With rev-vdW-DF2, we obtain for the band of the Si-O stretch of OH bonded to Si (mixed with the motion of the slab's own bonds; the higher in wavenumber of 2 such; 2 modes per cell) at the reacting site after the step O-SiMe3* + ZrCl4 → O-ZrCl3* + SiMe3Cl (earlier: SiMe3(NMe2) binds at O-H and loses NMe2 as HNMe2) on α-cristobalite SiO$_{2}$(101) surface with 4.9 single silanol groups per nm² (1.6 nm² per periodic cell) (remark: such values missed their lab check in r2SCAN+rVV10; the product may have lower forms) an intensity-weighted average harmonic wavenumber of 958 cm^-1.